| formula | symmetry | method | incompressibility [GPa] |
|---|---|---|---|
| WMoPt2 | P4/mmm, no. 123 | r²SCAN | 306 |